Crystal & Space group & Theory & Enthalpy of mixing ΔH_mix from the Fm-3m end members Ca2ZnSi and Ca2CdSi [meV/atom] \\
\hline
cubic Ca8ZnCd3Si4 & Pm-3m & r2SCAN meta-GGA & 0.524 \\